{"compound": "TiSnS2Te2", "space_group": "No. 156", "system": "Sb(Sn) center, on 1 of 4 sublattice sites", "method": "PBE+D3(BJ)", "ΔE_sub [eV]": 0.4}